Computed values

Zirconium incorporated on the scandium sublattice (14-fold site) in Sc$_{4}$PtCu$_{2}$Ga (No. 166) (1 in every 16 substituted) was studied in r2SCAN, where its unit-cell parameter a equals 4.630 Å, its cell length c equals 22.79 Å, its average distance from the impurity site to the 14 nearest atoms equals 3.029 Å and its ΔV$_{atom}$/V$_{atom}$ equals 0.264 %.

Niobium incorporated on the hafnium sublattice (site 1 of 2) in CaHf$_{4}$S$_{8}$ (No. 166) (1 in every 8 substituted) was studied in PBEsol, where its unit-cell parameter a equals 7.073 Å, its cell length c equals 19.83 Å, its average distance from the impurity site to the 6 nearest atoms equals 2.494 Å and its ΔV$_{atom}$/V$_{atom}$ equals -1.296 %.

Zinc incorporated on the gallium sublattice (site 6 of 6) in Ga$_{6}$NP$_{2}$As$_{3}$ (No. 6) (1 in every 12 substituted) was studied in r2SCAN, where its unit-cell parameter a equals 6.614 Å, its unit cell dimension b equals 3.809 Å, its cell length c equals 9.363 Å, its average distance from the impurity site to the 4 nearest atoms equals 2.348 Å and its ΔV$_{atom}$/V$_{atom}$ equals -0.481 %.

Silicon incorporated on the lead sublattice in galena (PbS) (No. 225) (1 in every 16 substituted) was studied in PBEsol, where its unit-cell parameter a equals 5.887 Å, its average distance from the impurity site to the 6 nearest atoms equals 2.846 Å and its ΔV$_{atom}$/V$_{atom}$ equals -0.813 %.

Within rVV10, Zr$_{3}$VTe$_{8}$ (No. 166) is found to have a unit-cell parameter a of 7.874 Å and a cell length c of 20.88 Å.

Co2Pd3Ni3 (Cm) was studied in r2SCAN, where its unit-cell parameter a equals 10.96 Å, its unit cell dimension b equals 2.642 Å and its cell length c equals 8.721 Å.

Hf$_{5}$C$_{3}$Sn$_{2}$ (No. 2) was studied in r2SCAN, where its unit-cell parameter a equals 3.329 Å, its unit cell dimension b equals 3.329 Å and its cell length c equals 17.14 Å.

TaTi$_{4}$C$_{5}$ (No. 87) was studied in r2SCAN, where its unit-cell parameter a equals 6.889 Å and its cell length c equals 4.360 Å.

Within r2SCAN, Sc$_{4}$In$_{3}$N$_{7}$ (No. 44) is found to have a unit-cell parameter a of 3.237 Å, a unit cell dimension b of 4.584 Å and a cell length c of 22.52 Å.

Within r2SCAN, hafnium incorporated on the titanium sublattice (site 1 of 2) in Ti$_{2}$TaNbC$_{4}$ (No. 99) (1 in every 8 substituted) is found to have a unit-cell parameter a of 3.132 Å, a cell length c of 8.849 Å, an average distance from the impurity site to the 6 nearest atoms of 2.246 Å and a ΔV$_{atom}$/V$_{atom}$ of 1.264 %.

Within r2SCAN, magnesium incorporated on the cadmium sublattice in Cu$_{2}$CdGeTe$_{4}$ (No. 121) (1 in every 4 substituted) is found to have a unit-cell parameter a of 6.183 Å, a cell length c of 11.97 Å, an average distance from the impurity site to the 4 nearest atoms of 2.812 Å and a ΔV$_{atom}$/V$_{atom}$ of -0.161 %.

Within PBEsol, Ag$_{4}$Sn (No. 87) is found to have a unit-cell parameter a of 6.526 Å, a cell length c of 4.180 Å, a ρ of 10.26 g cm⁻³, a mean nearest-neighbour distance of 2.877 Å and an avg. distance from Ag to its 12 NNs of 2.929 Å. As measured, Ag4Sn (Mg type (hP2), P63/mmc) has a density of 10 g/cm³.

Within r2SCAN, Pt2Ag5 (C2/m) is found to have a unit-cell parameter a of 9.133 Å, a unit cell dimension b of 4.073 Å, a cell length c of 6.300 Å, a ρ of 13.27 g cm⁻³, a mean nearest-neighbour distance of 2.818 Å and a β angle of the conventional unit cell of 96.84 deg.

Within r2SCAN, cadmium incorporated on the copper sublattice (next to 4 Cu, 2 Fe and 8 Hf) in Hf$_{4}$FeCu$_{3}$ (No. 47) (1 in every 12 substituted) (remark: doubtful: the cells may differ in a second way, such as a distortion that only some of them made, so their differences needn't come from the stated change) is found to have a unit-cell parameter a of 3.117 Å, a unit cell dimension b of 4.537 Å, a cell length c of 9.381 Å and an average distance from the impurity site to the 14 nearest atoms of 3.004 Å.

Tantalum incorporated on the yttrium sublattice in CsCl-type YAl (1 in every 16 substituted) was studied in r2SCAN, where its unit-cell parameter a equals 3.574 Å, its average distance from the impurity site to the 8 nearest atoms equals 2.927 Å and its ΔV$_{atom}$/V$_{atom}$ equals -2.054 %.

Iron incorporated on the iridium sublattice (site 2 of 3) in La$_{4}$Ir$_{3}$Ga (No. 25) (1 in every 12 substituted) was studied in r2SCAN, where its unit-cell parameter a equals 4.200 Å, its unit cell dimension b equals 4.537 Å, its cell length c equals 10.68 Å, its average distance from the impurity site to the 9 nearest atoms equals 3.043 Å and its ΔV$_{atom}$/V$_{atom}$ equals 2.038 %.